Simulation summary

MoCo2Zn in Fm-3m; r2SCAN; crystal density: 9.40 g/cm³; energy above the lowest-energy combination of other phases: 69 meV/atom; cohesive energy Ec: 4.10 eV atom⁻¹; density of states at the Fermi level: 0.26 per eV per atom
Sr2CaF6 in P-3m1; r2SCAN+rVV10; crystal density: 4.03 g/cm³; energy above the lowest-energy combination of other phases: 11 meV/atom; cohesive energy Ec: 5.54 eV atom⁻¹